Simulation summary

compound & case & functional & remark & Fermi contact term for ¹¹⁵In [MHz] & smallest-magnitude principal value of the ¹¹⁵In hyperfine tensor [MHz] & principal ¹¹⁵In hyperfine coupling constant of intermediate magnitude [MHz] & principal ¹¹⁵In hyperfine coupling constant of greatest magnitude [MHz] \\
\hline
amorphous InGaZnO4 of low density (5.24 g/cm³) & In atom (neighbours O at 2.01, 2.08, 2.09 and 2.11 Å; nearest metal Zn at 3.02 Å; 3.68 Å from the defect) at interstitial H (charge 0; as H on metal; nearest metals Zn at 1.8 Å, Ga at 3.1 Å, Zn at 3.2 Å, In at 3.2 Å and In at 3.3 Å) & LAK on r2SCAN geometries & a learned potential made the glass; the isotropic part lacks core polarization; this form is never the stable one in HSE06 & -13.4 & -12.2 & -13.4 & -14.5 \\